Calculated properties

Within HSEsol, an isolated sheet of InSScTe2 (remark: doubtful) is found to have an ionisation energy of 5.34 eV.